{"formula": "ordered Zn0.25Cd0.75S0.875Se0.125", "sg": "P3m1", "xc": "DFT-PBEsol", "heat of formation [eV/atom]": -0.63}
{"formula": "Ti4Ru5Al", "sg": "P4/mmm", "xc": "OFR2", "remark": "doubtful: it includes the strain energy of another functional's geometry", "heat of formation [eV/atom]": -0.79}
{"formula": "SnCuSb2", "sg": "I-42d", "xc": "BEEF-vdW", "heat of formation [eV/atom]": 0.07}
{"formula": "CdTa4C2As", "sg": "P-6m2", "xc": "SevenNet-0 (machine-learned potential)", "heat of formation [eV/atom]": -0.51}
{"formula": "BAl3Sb2As2", "sg": "Cmm2", "xc": "DFT (r2SCAN)", "heat of formation [eV/atom]": -0.13}
{"formula": "VCr3MgSe8", "sg": "R3m", "xc": "DFT-PBEsol", "heat of formation [eV/atom]": -0.61}
{"formula": "LiPt3Sr2As4", "sg": "P-4m2", "xc": "PET-OMAD-S (machine-learned potential)", "heat of formation [eV/atom]": -0.82}
{"formula": "RhCo3Ni2Ga6", "sg": "I4/mmm", "xc": "hybrid DFT (HSE06)", "remark": "doubtful", "heat of formation [eV/atom]": -0.46}
{"formula": "Sb2O3", "sg": "R-3c", "xc": "DFT (LDA)", "remark": "doubtful: it includes the strain energy of another functional's geometry", "heat of formation [eV/atom]": -1.39, "experimental value": "Sb4O6 (senarmontite, cubic, Fd-3m): formation enthalpy = -336.8 kcal/mol, or -1.461 eV/atom"}
{"formula": "Sn2BiKO6", "sg": "R3", "xc": "MACE-MPA-0 (machine-learned potential)", "heat of formation [eV/atom]": -1.68}
{"formula": "PbAg2CaSSe3", "sg": "P1", "xc": "MS-PBEl", "remark": "doubtful: it includes the strain energy of another functional's geometry", "heat of formation [eV/atom]": -0.51}
{"formula": "NiPt9Mg2", "sg": "P4/mmm", "xc": "TM", "heat of formation [eV/atom]": -0.38}